DFT results

- Fr2ZnS2 in Ibam, #72: r2SCAN+rVV10 bandgap pressure coefficient α_P 157 meV/GPa, calculated V(dE_g/dV) -3.84 eV, calculated direct-gap volume deformation potential a_V -4.27 eV, hydrostatic bulk modulus 24.4 GPa
- C8H10Ag2N6O4S in C2/c, #15: r2SCAN+rVV10 bandgap pressure coefficient α_P -30.3 meV/GPa, calculated V(dE_g/dV) 0.84 eV, calculated direct-gap volume deformation potential a_V 0.71 eV, hydrostatic bulk modulus 27.6 GPa
- cubic antiperovskite Ca3SiO: r2SCAN bandgap pressure coefficient α_P -25.2 meV/GPa, calculated V(dE_g/dV) 1.67 eV, calculated direct-gap volume deformation potential a_V 1.67 eV, hydrostatic bulk modulus 66.0 GPa
- RbGeIO6 in P312, #149: r2SCAN bandgap pressure coefficient α_P 64.3 meV/GPa, calculated V(dE_g/dV) -3.21 eV, calculated direct-gap volume deformation potential a_V -3.20 eV, hydrostatic bulk modulus 49.9 GPa
- CaMg2Ga2N4 in Cm, #8: r2SCAN bandgap pressure coefficient α_P 41.6 meV/GPa, calculated V(dE_g/dV) -5.36 eV, calculated direct-gap volume deformation potential a_V -5.56 eV, hydrostatic bulk modulus 129 GPa
- YBi(BO3)2 in R-3, #148: r2SCAN bandgap pressure coefficient α_P 26.3 meV/GPa, calculated V(dE_g/dV) -3.51 eV, calculated direct-gap volume deformation potential a_V -3.58 eV, hydrostatic bulk modulus 134 GPa
- SnGe2F6 in C2/c, #15: r2SCAN+rVV10 bandgap pressure coefficient α_P -250 meV/GPa, calculated V(dE_g/dV) 3.05 eV, calculated direct-gap volume deformation potential a_V 2.77 eV, hydrostatic bulk modulus 12.2 GPa
- PdGeF6 in R-3: r2SCAN bandgap pressure coefficient α_P 19.0 meV/GPa, calculated V(dE_g/dV) -0.65 eV, calculated direct-gap volume deformation potential a_V -0.88 eV, normalized volume derivative of the magnetic moment, (V/M)(dM/dV) -0.04, hydrostatic bulk modulus 34.3 GPa
- AgSnO(AsO4) in C2/c, #15: r2SCAN bandgap pressure coefficient α_P 22.9 meV/GPa, calculated V(dE_g/dV) -2.18 eV, hydrostatic bulk modulus 95.3 GPa
- monoclinic arsenic triselenide in P21/c, #14: r2SCAN+rVV10 bandgap pressure coefficient α_P -171 meV/GPa, calculated V(dE_g/dV) 2.80 eV, calculated direct-gap volume deformation potential a_V 2.81 eV, hydrostatic bulk modulus 16.3 GPa [measured: As2Se3 (amorphous): bulk modulus 14 GPa; As2Se3 (phase not stated): pressure slope of the gap -140 meV/GPa (single crystal, 274 K, shift of optical absorption edge)]
- C2H10CdCl4N2 in P21/c: r2SCAN+rVV10 bandgap pressure coefficient α_P 12.3 meV/GPa, calculated V(dE_g/dV) -0.36 eV, calculated direct-gap volume deformation potential a_V -1.09 eV, hydrostatic bulk modulus 29.1 GPa
- SrTiSiO5 in C2/c, #15: r2SCAN bandgap pressure coefficient α_P 28.2 meV/GPa, calculated V(dE_g/dV) -3.86 eV, calculated direct-gap volume deformation potential a_V -4.44 eV, hydrostatic bulk modulus 137 GPa
- V3Si2O8 in Pc, #7: r2SCAN+U bandgap pressure coefficient α_P -5.9 meV/GPa, calculated V(dE_g/dV) 1.08 eV, calculated direct-gap volume deformation potential a_V 1.20 eV, normalized volume derivative of the magnetic moment, (V/M)(dM/dV) 0.27, hydrostatic bulk modulus 185 GPa
- CuAsOSe in P21, #4: r2SCAN bandgap pressure coefficient α_P -57.5 meV/GPa, calculated V(dE_g/dV) 1.27 eV, calculated direct-gap volume deformation potential a_V 1.14 eV, hydrostatic bulk modulus 22.1 GPa
- CoMn3O8 in R-3m, #166: r2SCAN+U+rVV10 bandgap pressure coefficient α_P -38.7 meV/GPa, calculated V(dE_g/dV) 1.78 eV, calculated direct-gap volume deformation potential a_V 1.82 eV, normalized volume derivative of the magnetic moment, (V/M)(dM/dV) 0.14, hydrostatic bulk modulus 45.9 GPa
- Rb3PaSn2S6 in C2/m, #12: r2SCAN+rVV10 bandgap pressure coefficient α_P -38.0 meV/GPa, calculated V(dE_g/dV) 1.58 eV, calculated direct-gap volume deformation potential a_V 1.41 eV, hydrostatic bulk modulus 41.5 GPa